DFT results

r2SCAN predicts that RhPd2Pt9 (space group P4/mmm) has a shear modulus of 69.6 GPa, a Young's modulus of 191 GPa, a Poisson ratio of 0.37, a density of 18.9 g/cm³, a hydrostatic bulk modulus of 246 GPa and a universal anisotropy index of 0.64.
r2SCAN+rVV10 gives rhombohedral Sr2AsI (space group R-3m) an energy above hull of 0.0 meV/atom, a cohesive energy of 3.81 eV/atom, a density of 4.42 g/cm³ and a formation energy with spin-orbit coupling of -1.700 eV/atom.
r2SCAN gives orthorhombic AlZn2Au2 (space group Cmc21) an interband ε2 (0.5 eV) of 117, an interband ε2 (0.75 eV) of 82, an interband ε2 (1 eV) of 51, an interband ε2 (1.25 eV) of 32, an interband ε2 (1.5 eV) of 22 and an interband ε2 (2 eV) of 18.
r2SCAN gives LaYIrO6 (space group P-31c) a field gradient Vzz (O) of 7.84 ×10²¹ V/m², a field gradient's asymmetry (O) of 0.02, a quadrupole coupling size (O) of 4.86 MHz and a highest NQR line (O) of 1.46 MHz.
r2SCAN+rVV10 gives monoclinic V2TeSe3 (space group Pm) a resistivity times mean free path along worst axis of 70.5 ×10⁻¹⁶ Ω m² and a spin polarisation of current of -26 %.
r2SCAN+rVV10 gives tetragonal Hg2TeSe (space group P-4m2) a volume of 31.8 Å³/atom.
r2SCAN predicts that monoclinic Ag2Pd5La5 (space group C2/m) has a theoretical band gap of 0.00 eV.
r2SCAN+rVV10 predicts that orthorhombic UAgSr2S5 (space group Cmc21) has a hole mass (along c) of 1.2 m_e and a hole mass (along a) of 2.6 m_e.
r2SCAN predicts that Ba2Ag5Ga4 (space group Fmmm) has an absorption of a small sphere in water (400 to 700 nm) of 20 μm²/μm³ and an absorption of a small sphere in water (700 to 1350 nm) of 4.7 μm²/μm³.
r2SCAN predicts that orthorhombic Ru3Fe (space group Pmmn) has a mean Bader charge (Fe) of 0.47 e and a mean Bader charge (Ru) of -0.16 e.
r2SCAN+rVV10 predicts that triclinic C18H24N4O8S2 (space group P-1) has an energy above hull of 163 meV/atom, a cohesive energy of 4.73 eV/atom and a density of 1.55 g/cm³.
r2SCAN gives parahopeite (Zn3(PO4)2·4H2O) an electron density of states mass of 0.46 m_e, an effective density of conduction states at 300 K of 7.8e+18 per cm³, a distance to the next conduction band of 2.43 eV, a hole mass of 8.4 m_e, a hole density of states mass of 8.8 m_e and an effective density of valence states at 300 K of 6.5e+20 per cm³.
r2SCAN predicts that Na2HgPb (space group F-43m) has an electrons per atom (filled shells, Hg 5d) of 9.9, a band centre from the Fermi level (filled shells, Hg 5d) of -7.67 eV, an electrons per atom (filled shells, Pb 6s) of 1.8, a band centre from the Fermi level (filled shells, Pb 6s) of -8.87 eV, an electrons per atom (filled shells, Pb 6p) of 3.7 and a band centre from the Fermi level (filled shells, Pb 6p) of -2.14 eV.
r2SCAN+rVV10 gives monoclinic C10H16BrN3 (space group Cc) an electrons per atom (filled shells, C 2p) of 2.9, a band centre from the valence band top (filled shells, C 2p) of -4.29 eV, an electrons per atom (filled shells, H 1s) of 0.7, a band centre from the valence band top (filled shells, H 1s) of -5.54 eV, an electrons per atom (filled shells, N 2p) of 4.0 and a band centre from the valence band top (filled shells, N 2p) of -5.31 eV.
r2SCAN+rVV10 predicts that rhombohedral PtMn3Te8 (space group R-3m) has a magnetisation of 0.34 T and a spin polarisation at Fermi level of 55 %.
r2SCAN predicts that monoclinic Rh2CrTe4 (space group C2/m) (remark: metallic, and in good metals electrons carry most of the heat) has an electronic thermal conductivity by Wiedemann Franz at 300 K (PBEsol) of 8.6 W/(m K), a bulk over shear modulus of 1.81, a longitudinal sound speed of 3.78 km/s, a transverse sound speed of 2.13 km/s, a mean sound speed of 2.37 km/s, a Debye temperature of 247 K and a minimum lattice thermal conductivity of 0.55 W/(m K).